Simulation summary

## Ga2S2Te [I41md], Ta substituting for Ga, 1 in 16
r2SCAN results
cell length a: 7.176 angstrom
cell length c: 10.29 angstrom
avg. dopant–NN distance (4 neighbors): 2.470 angstrom
relative change in mean atomic volume: 1.554 %

## Fe2Pt2Ni3 [I4/mmm]
PET-OMat-S (machine-learned potential) results
remark: without LO-TO splitting
highest-frequency Γ mode without LO–TO splitting: 271 cm-1

## Mg3Si2 [P4_32_12], (100)-oriented surface, slab thickness = 10.4 Å
HSE06 results
remark: doubtful: it includes the strain energy of another functional's geometry
γ_surf: 0.71 J/m2

## InAg3 [I4/mmm]
PBEsol results
cell length a: 4.139 angstrom
cell length c: 8.276 angstrom
crystal density: 10.27 g/cm3
average nearest-neighbor distance: 2.926 angstrom
shortest interatomic distance: 2.926 angstrom

## Ag2NaAsO4 [I-42m], (100)-oriented surface, slab thickness = 4.9 Å
HSE06 results
theoretical electronic band gap: 2.48 eV

## Ti2InS [R3m]
PBEsol results
cell length a: 3.339 angstrom
cell length c: 21.38 angstrom
crystal density: 5.853 g/cm3
average nearest-neighbor distance: 2.485 angstrom
shortest interatomic distance: 2.329 angstrom

## ScY2Mg3 [P4/mmm], (110)-oriented surface, slab thickness = 7.8 Å
r2SCAN results
γ_surf: 1.07 J/m2

## K2NaH3Cl6 [C2/m]
r2SCAN results
effective mass of electrons: 0.49 m0

## Hf2Ti2N [Cmmm]
N12-SX results
remark: doubtful: it includes the strain energy of another functional's geometry
formation energy referenced to the Cmmm phases of Ti4N and Hf4N: 16.94 meV/atom

## AlZrHf4 [P-6]
r2SCAN results
E_f: -0.13 eV/atom

## TiNbW4N6 [Pmm2], neutral Ti vacancy, 48-atom cell, from the pure elements
vdW-DF3-opt1 results
remark: doubtful: it includes the strain energy of another functional's geometry
E_form: 2.29 eV

## TaNbGe [Pnma]
r2SCAN results
cell length a: 6.804 angstrom
b lattice parameter: 3.541 angstrom
cell length c: 8.478 angstrom

## NaTaN2 [I-42d], neutral Na vacancy, 32-atom cell, from the pure elements
PBEsol results
E_form: 3.47 eV

## vanadium(III) oxychloride [Pmmn]
r2SCAN+rVV10 results
net spin moment: 0.67 Bohr magnetons per atom

## Al4Co5Fe [P4/mmm]
PBEsol results
C13: 156.9 GPa
C33: 272.1 GPa
C44: 151.9 GPa
highest spin moment of any atom: 2.812 μ_B
ν (Hill average): 0.265
longitudinal wave velocity of the polycrystalline aggregate: 7.118 km/s

## copper germanium sulfide [Imm2], (100)-oriented surface, slab thickness = 7.5 Å
PBEsol results
VBM depth below vacuum: 5.17 eV

## rock-salt gadolinium phosphide
PBEsol+SOC results
net spin moment: 3.47 Bohr magnetons per atom

## SnAg6Mg8 [R-3]
PBEsol results
theoretical electronic band gap: 0.00 eV

## ZnRuHf2 [P4/mmm], neutral ruthenium monovacancy, 32-atom supercell, referenced to the pure elements
r2SCAN results
E_form: 2.35 eV

## ReNi4 [I4/m]
HSE06 results
theoretical electronic band gap: 0.00 eV

## Pb3MgS2Se2 [Pmm2], neutral sulfur monovacancy (next to 6 Pb), supercell of 32 atoms
LDA results
theoretical energy of the lowest unoccupied state relative to the highest occupied state: 0.000 eV

## Ba2SeTe [Pmmn], (001)-oriented surface, slab thickness = 9.6 Å
PBEsol results
CBM depth below vacuum: 2.72 eV

## CoFe2Mn2 [Cm]
r2SCAN results
volume per atom: 10.1 A^3/atom

## GaCoGe, slab model of the (110) surface, approximately 10 Å thick, indexed in the ordered unit cell, with Mn on the outermost Co sites
PBEsol results
average nearest-neighbor distance: 2.414 angstrom
thickness between the outermost atoms: 8.399 angstrom
distance from a substituted site to the nearest host atom in the film: 2.468 angstrom

## Sc5Ge3 [P6_3/mcm], titanium on the scandium site (8-fold site), 1 of 20 replaced
PBEsol results
density of states within about 0.4 eV of the Fermi energy: 0.717 states/eV per atom

## RaMg2S3 [Immm]
r2SCAN+D4 results
volume per atom: 23.7 A^3/atom

## Hf2S3Te [C2/m], 2D sheet, 4-layer stack
HSE06+D3 results
CBM depth below vacuum: 4.90 eV

## Rh6Mg5Te [Cmmm], (010)-oriented surface, slab thickness = 19.7 Å
BEEF-vdW results
remark: doubtful: it includes the strain energy of another functional's geometry
γ_surf: 1.62 J/m2

## W2Se3Te, S substituting for Se (site 1 of 3) in a sheet, 5.56% S
PBEsol results
remark: doubtful
electron work function: 4.97 eV

## Au2InSb [Pmmn]
MACE-MPA-0 (machine-learned potential) results
bulk modulus B: 75 GPa

## Pt4La [I4/mmm]
PET-MAD-S 1.6 (machine-learned potential) results
volume per atom: 19.1 A^3/atom

## WV2Si2, slab model of the (100) surface, film thickness ~10 Å, plane indexed on the ordered lattice
rev-vdW-DF2 results
density of states within about 0.2 eV of the Fermi energy: 0.747 states/eV per atom